ωB97M-V/SMD//B3LYP-D4 with no outer waters gives the aqueous conversion of [TiCl(OH)4]⁻ (trigonal bipyramidal, singlet) to [TiOCl(OH)2]⁻ (tetrahedral, singlet) (equation balanced using liquid H2O) (remark: not checked against measurements) a standard Gibbs energy change at 25 °C of -1.9 kJ/mol.

r2SCAN+rVV10 predicts that the reaction Si-O + NH3 → Si-NH2 + H-O of one molecule with one Si-O bond in Al2SiO5 in the amorphous state (at one 1.57 Å bond picked for a low transition state, with the attacked Si bonded to 4 O, and the leaving O to 1 Si and 1 Al at an angle of 147° to the bond, in the product) (remark: a learned potential made the glass; other bonds change too; the attacked bond doesn't fully break) has a Bader charge of the attacked Si of 3.22 e, a Bader charge of the leaving O of -1.54 e, a Bader charge of the molecule's N of -1.58 e and a Bader charge of the transferred H of 0.67 e.